Calculated properties

According to DD-r2SCANH with spin-orbit coupling, spinel Na2WO4 has an excess of the least direct gap over the band gap by DD-r2SCANH of 0.00 eV.
According to DFT (r2SCAN), trigonal ordered Rb0.5Na0.5BF4 [P-3, #147] has a volume of 14.9 Å³/atom.
According to DFT (r2SCAN), LaBeSi [P-6m2] has an energy of formation of -0.61 eV/atom.
At the DFT (r2SCAN) level, monoclinic BiCr3S6 [C2/m, #12] shows a density of 4.44 g/cm³, an energy above competing phases of 20 meV/atom and a cohesive energy of 3.92 eV/atom.
At the r2SCAN+D4 level, triclinic Li3ICl6 [P-1, #2] shows a calculated band gap of 2.47 eV.
At the DFT (r2SCAN) level, tetragonal Be2ThF8 [I-4m2, #119] shows a density of 4.51 g/cm³, an energy above competing phases of 56 meV/atom and a cohesive energy of 5.74 eV/atom.
At the DFT-PBEsol level, LaCuSi [P63/mmc] shows a mean linear thermal expansion at 300 K in the full quasi-harmonic approximation by PBEsol of 10.3 10⁻⁶/K and a share of the other modes' expansion at 300 K that stiffening modes cancel, by PBEsol of 4 %.
According to Boltzmann equation in r2SCAN, Ba2Ca(BO3)2 [C2/m] has a mean lattice thermal conductivity in r2SCAN at 300 K of 2.64 W/(m K).
According to DFT (r2SCAN), tetragonal LiPd2H2 [I4/mmm, #139] has an energy of formation of -0.28 eV/atom.
At the DFT (r2SCAN) level, monoclinic AcTaO4 [C2/c, #15] shows a volume of 14.8 Å³/atom.
At the DFT (r2SCAN) level, AgVTeO5 [P21/c] shows a volume of 13.9 Å³/atom.
According to DFT (r2SCAN), orthorhombic Li4MgWN4 [Pmmn, #59] (temperature: 300) has a lattice thermal conductivity in its best direction at 300 K by the Boltzmann equation in r2SCAN of 12.21 W/(m K), a mean lattice thermal conductivity with one isotope of each element at 300 K by the Boltzmann equation in r2SCAN of 10.67 W/(m K), a share of the heat-carrying phonons' scattering that is by four-phonon collisions at 300 K by the Boltzmann equation in r2SCAN of 3 %, a free path beyond which half of the heat is carried at 300 K by the Boltzmann equation in r2SCAN of 66.8 nm, a lattice thermal conductivity along a at 300 K by the Boltzmann equation in r2SCAN of 11.29 W/(m K) and a lattice thermal conductivity along b at 300 K by the Boltzmann equation in r2SCAN of 12.21 W/(m K).